Calculated properties

* A15 Ti3Ir [Pm-3n]: PET-MAD-S 1.6 (machine-learned potential) minimum optical phonon frequency ω<sub>min</sub> at the Γ point (imaginary modes negative) 121.2 cm-1